First-principles data

Calculations on the ligand transfer F* + ZrCl4 → Cl* + ZrFCl3, which hands Cl to a top Zn atom (originally bonded to 4 F and 1 O) on fluorinated wurtzite ZnO(10$\bar{1}$0) with 11.9 F/nm² (1.34 nm^2 surface supercell) with r²SCAN+rVV10 (remark: the surface is metastable, as it has a lower form) yield a Bader charge of the reacting F atom at the transition state of -0.75 e, a Bader charge of the reacting Zr atom at the transition state of 2.55 e and a Bader charge of the reacting Cl atom at the transition state of -0.60 e.